Calculated properties

According to DFT (r2SCAN), an O atom (bonded to 3 In and 1 Ga; 2.99 Å from the defect) at interstitial H (charge -1; as H on metal; nearest metals Zn at 1.6 Å, Zn at 1.8 Å, Ga at 2.6 Å, Zn at 2.7 Å and In at 3.2 Å) in non-crystalline InGaZnO₄ (remark: not checked against measurements; a learned potential made the glass; usually not the lowest form at this charge; without the cell's charged background, about 0.2 eV higher per unit of positive charge; with the core hole its sign may differ) has an initial-state contribution to the O 1s binding energy shift from the average over O atoms in the defect-free film of 0.16 eV and an initial-state O 1s core-level binding energy shift relative to the same atom in the defect-free structure of 0.04 eV.

According to DFT (r2SCAN), an O atom (bonded to 2 Ga and 1 Zn; 3.50 Å from the defect) at interstitial H (charge +1; as a hydroxyl; nearest metals Zn at 2.5 Å, Zn at 2.5 Å, In at 2.7 Å, Ga at 2.9 Å and Zn at 3.0 Å) in amorphous In-Ga-Zn-O (In:Ga:Zn = 1:3:6) (remark: not checked against measurements; a learned potential made the glass; the structure isn't a minimum in HSE06; without the cell's charged background, about 0.2 eV higher per unit of positive charge; with the core hole its sign may differ) has an initial-state contribution to the O 1s binding energy shift from the average over O atoms in the defect-free film of 0.03 eV and an initial-state O 1s core-level binding energy shift relative to the same atom in the defect-free structure of 0.11 eV.